DFT results

Calculations on the β-(AlₓGa₁₋ₓ)₂O₃ (x = 0.25)/β-AlₓIn₁₋ₓGaO₃ (x = 0.75) heterojunction, strained to β-Al₀.₅Ga₁.₅O₃ (001) with a dielectric-dependent hybrid + spin-orbit coupling yield an electron barrier from the first layer into the second of 0.0133 eV, a calculated first layer's gap of 5.55 eV and a calculated second layer's gap of 5.58 eV.

Calculations on cubic Yb (110) on cubic ZnS (110) with r2SCAN+rVV10 (remark: this method failed a lab check: work of separation) yield a work of separation of 2.02 J/m².